Computed values

GaMg2(10-10) in P-62m, hexagonal, thickness t = 9.4 Å; PET-OMat-S (machine-learned potential); surface formation energy 0.57 J/m2
BiSbSeTe2 in R-3m, sheet, 1 layer; MS0 (remark: doubtful); electron affinity (EA) 4.42 eV
Zn4Mg in C2/m, monoclinic, Al-for-Zn substitution (site 1 of 2), 1 out of 24; HSE (remark: doubtful); substitution energy 0.00 eV
PtIrSi(110) in F-43m, cubic, thickness t = 8.0 Å; HISS+SOC; N(E) within ~0.2 eV of E_F 0.361 states/eV per atom
V3TaTe8 in P-6m2, hexagonal, neutral vanadium on the Te site (site 2 of 4), simulation box of 36 atoms; PBEsol+DMFT; max. long-lived d moment (PM state) 2.475 Bohr magnetons; max. d-shell μ_inst 2.890 Bohr magnetons
Al2Zn2Y in I4/mmm, tetragonal, In-for-Al substitution, 1 out of 10; r²SCAN; substitution energy 0.34 eV
Al4Pt4Ba, slab model of the (101) surface, slab thickness of about 8 Å, indexed in the ordered cell, Al atoms nearest the surface replaced with Ga; GGA-PBEsol; WF 4.31 eV
Zn3Cd3S4Te2 in P3m1, trigonal, Ag-for-Zn substitution (site 3 of 3), 1 out of 12; r2SCAN+rVV10 (remark: doubtful: the moment doesn't fit the electron count, so bands are partly filled on this k-mesh); M_tot per cell 0.556 Bohr magnetons; largest single-site spin moment (m_max) 0.093 Bohr magnetons